Simulation summary

According to r2SCAN+rVV10 with HSE06 band edges, V_Te in Ga₂Te₅ (Cmc2₁, No. 36) (site 4a at 0 0.14 0.57) (remark: further charges may be stable) has a FWHM at 300 K of the luminescence from hole capture by a centre of charge -2 of 0.37 eV.

At the r2SCAN with HSE06 band edges level, V_P in Al₂P₄Sr₃ (C2/c, No. 15) (site 8f at 0.16 0.08 0.58) shows a FWHM at 300 K of the luminescence from hole capture by a centre of charge 0 of 0.36 eV.

At the r2SCAN with HSE06 band edges level, Cl_O in La₃O₆Y (R3̄, No. 148) (site 18f at 0.03 0.21 0.41) shows a FWHM at 300 K of the luminescence from hole capture by a centre of charge 0 of 0.59 eV.

At the r2SCAN with HSE06 band edges level, Sn_Sb in BBaO₄Sb (Pnma, No. 62) (remark: further charges may be stable) shows an emission linewidth at 300 K for electron capture by the 0 charge state of 0.71 eV.